Calculations on a nearest-neighbor Ge_Zr–Hf_Zr pair in monoclinic zirconium dioxide (#14) (charge 0, atom: Ge with 6 O at 1.86 to 2.19 Å, part of the defect) with r²SCAN ΔSCF (remark: such values missed their lab check) yield a core-level Ge 2p binding-energy shift (relative to Ge on Zr's site at charge 0) of 0.01 eV, an initial-state part of the Ge 2p shift (relative to Ge on Zr's site at charge 0) of 0.01 eV and a final-state (screening) part of the Ge 2p shift (relative to Ge on Zr's site at charge 0) of 0.00 eV.